First-principles data

Compound & Symmetry & Case & Functional & Remark & Top optical phonon [cm-1] \\
\hline
orthorhombic Zr$_4$Mo$_4$Al$_3$Ga & Amm2 & +1.2% biaxial strain in the (001) plane & r2SCAN meta-GGA & without LO-TO splitting & 355 \\
ZnHgSeTe & P3m1 & -3% biaxial strain in the (001) plane & r2SCAN meta-GGA & without LO-TO splitting & 219 \\
tetragonal LaAuO & P4/nmm & - & r2SCAN meta-GGA & without LO-TO splitting & 438 \\
hexagonal YScCTe & P-6m2 & - & GGA-PBEsol & without LO-TO splitting & 467 \\
AuPS2 & Pm & +2% biaxial strain in the (100) plane & optB86b-vdW & without LO-TO splitting & 554 \\
cubic MgScPtCu & F-43m & - & GGA-PBEsol & without LO-TO splitting & 286 \\
Heusler Ru$_2$MnGa & - & - & GGA-PBEsol & not the ground state; without LO-TO splitting & 245 \\
Ca2MgSe3 & P-3m1 & - & GGA-PBEsol & without LO-TO splitting & 287 \\